## zinc titanium nitride (I-42d, #122)
DFT-PBEsol results
elastic Debye temperature: 501.9 K

## CsInS2 (I4/mcm)
DFT-PBEsol results
elastic Debye temperature: 184.3 K

## GdSbO4 (P2/c, #13)
DFT (r2SCAN) results
elastic Debye temperature: 446.5 K

## Mn2CdHgS3Se (Pm, #6)
DFT-PBEsol results
remark: not the ground state
elastic Debye temperature: 199.0 K
hole mass (harmonic mean over directions): 0.485 m_e

## InHgBi2Sb2 (Pm)
DFT-PBEsol results
elastic Debye temperature: 125.4 K

## Ba2CaBi2 (P-3m1, #164)
PET-OMAD-S (machine-learned potential) results
elastic Debye temperature: 126.0 K

## NbTi3C4 (Pmmm, #47)
DFT-PBEsol results
elastic Debye temperature: 901.0 K

## SrMoS4 (I41/a, #88)
LDA+U results
elastic Debye temperature: 206.0 K

## Nb4CN3 (P2/m, #10)
DFT-PBEsol results
elastic Debye temperature: 738.4 K

## CsRbY2Se4 (P-6m2)
DFT-PBEsol results
elastic Debye temperature: 231.5 K

## Ga3Al2N4As (Cm)
SevenNet-l3i5 (machine-learned potential) results
elastic Debye temperature: 496.9 K

## MgPt2Ga (I4/mmm, #139)
hybrid DFT (HSE06) results
elastic Debye temperature: 304.1 K